Calculated properties

Ge(100)-(2×1), with one Cl on each dimer atom, after replacing 1.6 Cl per nm² by F, 1.28 nm² cell | r2SCAN+rVV10 (remark: from a provisional projection) | avg. ICOHP (Ge–Ge back bonds, intact), before modification, surface Ge binding 1 added F -4.98 eV | final-state average ICOHP of the unbroken back bonds to Ge of surface Ge atoms having 1 added F neighbors -5.08 eV